Calculated properties

Task: estimate the PET-MAD-S 1.6 (machine-learned potential) result for ThCr2Si2-type LaCo2Si2.
Answer: lowest optical phonon at the zone centre (negative if imaginary) 135.8 cm⁻¹

Task: estimate the PBEsol result for tausonite (SrTiO3) (+1.5% uniaxial strain along [111]) (remark: doubtful).
Answer: lowest optical phonon at the zone centre (negative if imaginary) -114.4 cm⁻¹

Q: What does PBE give for MgGeNSb (P3m1)?
A: The lowest optical phonon at the zone centre (negative if imaginary) is 106.2 cm⁻¹.

Task: estimate the PBEsol result for an atomically thin sheet of HfSe2.
Answer: lowest optical phonon at the zone centre (negative if imaginary) 98.99 cm⁻¹

Task: estimate the PET-OMAD-S (machine-learned potential) result for Ti2NbTa2Si5 (R3m).
Answer: lowest optical phonon at the zone centre (negative if imaginary) 76.58 cm⁻¹

Task: estimate the PBE+D3(BJ) result for PdBr2 (C2/c) (+1.2% shear strain between [001] and [010]).
Answer: lowest optical phonon at the zone centre (negative if imaginary) 30.11 cm⁻¹

Task: estimate the MEAM (force field) result for Ni3Pd (Pmmn).
Answer: lowest optical phonon at the zone centre (negative if imaginary) 128.1 cm⁻¹

Q: What does rev-vdW-DF2 give for SiCl3 (C2/m) (+4.5% shear strain between [010] and [100])?
A: The lowest optical phonon at the zone centre (negative if imaginary) is 27.70 cm⁻¹.

Q: What does PBE+U give for Mg2CdZnO4 (P3m1)?
A: The lowest optical phonon at the zone centre (negative if imaginary) is 56.08 cm⁻¹.

Task: estimate the PBE result for PtS2 (Fd-3m) (on the lattice of SnS2).
Answer: lowest optical phonon at the zone centre (negative if imaginary) 92.93 cm⁻¹

Q: What does Tersoff (force field) give for SiO2 (P6322) (+2.4% biaxial strain in the (0001) plane, other dimensions held)?
A: The lowest optical phonon at the zone centre (negative if imaginary) is -168.9 cm⁻¹.

Task: estimate the PET-MAD-S 1.6 (machine-learned potential) result for ordered Sn0.5Ge0.25Si0.25 (P-4m2) (at 6 GPa).
Answer: lowest optical phonon at the zone centre (negative if imaginary) 35.27 cm⁻¹

Q: What does SevenNet-0+D3(BJ) (machine-learned potential) give for ordered GaTe0.5Se0.5 (R3m) (+2% biaxial strain in the (0001) plane)?
A: The lowest optical phonon at the zone centre (negative if imaginary) is 32.43 cm⁻¹.

Q: What does EAM (force field) give for D022 TaAl3 (-1% uniaxial strain along [001])?
A: The lowest optical phonon at the zone centre (negative if imaginary) is 114.7 cm⁻¹.

Q: What does PET-MAD-S 1.6+D3(BJ) (machine-learned potential) give for ordered Hg0.5Zn0.5Te (P-4m2)?
A: The lowest optical phonon at the zone centre (negative if imaginary) is 35.11 cm⁻¹.

Task: estimate the PBE result for ordered In0.5Al0.5P (P3m1) (-0.5% biaxial strain in the (0001) plane).
Answer: lowest optical phonon at the zone centre (negative if imaginary) 46.90 cm⁻¹ and mean electronic relative permittivity 9.268

Task: estimate the PBE result for L10 VIr (+1.5% biaxial strain in the (001) plane, other dimensions held).
Answer: lowest optical phonon at the zone centre (negative if imaginary) 145.6 cm⁻¹

Task: estimate the PET-OMat-S (machine-learned potential) result for TaVC2 (P4/mmm).
Answer: lowest optical phonon at the zone centre (negative if imaginary) 200.0 cm⁻¹

Q: What does PET-OMat-S (machine-learned potential) give for KLaSi4 (Pmmm)?
A: The lowest optical phonon at the zone centre (negative if imaginary) is 69.72 cm⁻¹.

Q: What does MACE-MPA-0 (machine-learned potential) give for NaLuZr2O6 (Fm-3m)?
A: The lowest optical phonon at the zone centre (negative if imaginary) is -329.1 cm⁻¹.

Task: estimate the PBE result for RbKHgO2 (I4mm) (+2.4% uniaxial strain along [001]).
Answer: lowest optical phonon at the zone centre (negative if imaginary) 64.27 cm⁻¹, mean electronic relative permittivity 3.026 and long-wavelength refractive index (mean over directions) 1.740

Q: What does PBEsol give for defect chalcopyrite HgAl2Se4 (I-4) (+3% biaxial strain in the (110) plane)?
A: The lowest optical phonon at the zone centre (negative if imaginary) is 46.70 cm⁻¹.

Q: What does PBE give for InGaSb2 (P3m1) (-3% biaxial strain in the (0001) plane)?
A: The lowest optical phonon at the zone centre (negative if imaginary) is 30.29 cm⁻¹.

Q: What does r2SCAN+D4 give for wurtzite InP (+1% uniaxial strain along [0001])?
A: The lowest optical phonon at the zone centre (negative if imaginary) is 54.14 cm⁻¹.

Task: estimate the PET-OMat-S+D3(BJ) (machine-learned potential) result for MgPb2Zn3Se6 (P31m).
Answer: lowest optical phonon at the zone centre (negative if imaginary) 16.78 cm⁻¹

Q: What does PBE give for Al2CO (P-6m2)?
A: The lowest optical phonon at the zone centre (negative if imaginary) is 295.7 cm⁻¹.

Q: What does rVV10 give for PbAs2Se2Te2 (R-3m) (on the lattice of PbAs2S2Te2)?
A: The lowest optical phonon at the zone centre (negative if imaginary) is 39.18 cm⁻¹.

Q: What does PBE give for ferruccite (NaBF4) (+1% biaxial strain in the (001) plane)?
A: The lowest optical phonon at the zone centre (negative if imaginary) is 39.29 cm⁻¹, the mean electronic relative permittivity is 1.737 and the long-wavelength refractive index (mean over directions) is 1.318.
Experiment gives unstrained NaBF4 (Cmcm) a refractive index of 1.301 (at 589 nm, middle principal value).

Q: What does PBEsol give for CuAlO2 (R-3m)?
A: The lowest optical phonon at the zone centre (negative if imaginary) is -124.1 cm⁻¹.

Q: What does PBE give for Cd2HgS3 (P3m1) (+2% biaxial strain in the (0001) plane)?
A: The lowest optical phonon at the zone centre (negative if imaginary) is 25.63 cm⁻¹.

Q: What does PET-OMat-S (machine-learned potential) give for Fe2AsCl (P-6m2)?
A: The lowest optical phonon at the zone centre (negative if imaginary) is -83.35 cm⁻¹.

Q: What does PET-MAD-S 1.6 (machine-learned potential) give for ordered Sn0.5Ge0.5O2 (Cmmm) (+0.5% biaxial strain in the (001) plane)?
A: The lowest optical phonon at the zone centre (negative if imaginary) is 138.9 cm⁻¹.